DFT results

* trigonal CoAgAl (P3m1, #156), (0001) biaxial strain, ε_∥ = +2.4%, ε_⊥ = 0: r2SCAN meta-GGA density of electronic states g(E) within roughly 0.2 eV on either side of the Fermi level 0.434 states/eV per atom, mean magnitude of the group velocity on the Fermi surface 4.802 10⁵ m/s, spin polarisation of the electronic states near the Fermi level -15.05 %, maximum atom-resolved spin moment 1.700 Bohr magnetons, strain energy per atom 14.68 meV atom⁻¹, average of the two in-plane principal stresses (tension taken as positive) 6.246 GPa
* tetragonal Ba2InNbO6 (barium indium niobate) (P4/mmm, #123), (001) in-plane biaxial strain of +2%: SevenNet-l3i5 (machine-learned potential) strain energy per atom 10.03 meV atom⁻¹, average of the two in-plane principal stresses (tension taken as positive) 5.181 GPa
* K2Ag2SeTe (P4mm): PET-MAD-S 1.6 (machine-learned potential) incompressibility 28 GPa
* monoclinic WNbMo2 (P2/m, #10): PET-OMAD-S (machine-learned potential) volume per atom 15.9 A^3/atom